Calculations on the reaction N-H* + SiMe3(NMe2) → N-SiMe3* + HNMe2 (SiMe3(NMe2) = (dimethylamino)trimethylsilane) on amorphous Si₃N₄ bearing 4.3 fluorine atoms and 4.3 NH groups per square nanometer (cell footprint 1.16 nm²) with r²SCAN+rVV10 (remark: its edge-sharing tetrahedra may be unusually reactive; one patch of a glass that a learned potential made; the slab has a lower form) yield a d(Si–N) of the new bond in the product of 1.74 Å.